{"compound": "bare TiN(100)", "system": "reaction MoF6 → MoF6* (between the inhibitors) at a full inhibitor layer of bis(dimethylamino)dimethylsilane (bound by SiMe2(NMe2)2 → SiC4H12N* + C2H6N*; 1.1 per nm²), less one molecule per cell,, 1.78 nm² cell", "method": "r2SCAN+rVV10", "remark": "not checked against measurements", "adsorbed-product state energy with respect to the isolated reactants [eV]": -5.36}
{"compound": "SiMe3(OMe) adsorbed on bare RuO2(110)", "system": "coverage 0.85 per nm², intact", "method": "rev-vdW-DF2", "remark": "at best metastable, as a reacted form is lower in r2SCAN+rVV10", "min. d(O–Ru), adsorbate O to surface Ru [Å]": 2.19}
{"compound": "amorphous SiO2 with 4.1 OH per nm²", "system": "(cyclopentadienyl)tris(dimethylamido)hafnium adsorbed on a full inhibitor layer of butyltrihydroxysilane (bound by Si(nBu)(OH)3 + H* → SiC4H11O2* + H2O; 2.8 per nm²), less one molecule per cell,, 1.45 nm² cell", "method": "rev-vdW-DF2//r2SCAN+rVV10", "remark": "not checked against measurements; a better pose may have been missed; one patch of a glass that a learned potential made; the slab has a lower form", "molecular adsorption energy (negative if bound) [eV]": -0.72}
{"compound": "reaction Ni(iPr-dad)2(g) + Al(C2H5)3(g) → NiAl(s) + 4 CH3CCH(g) + 3 C2H4(g) + 4 HCN(g) + 15/2 H2(g)", "system": "iPr-dad: 1,4-diisopropyl-1,4-diazabutadiene", "method": "ωB97M(2) with measured sublimation enthalpies and rev-vdW-DF2's formation energy of the solid", "remark": "the same calculation in ωB97M-V missed its lab check", "reaction enthalpy at 298 K [eV]": 14.78}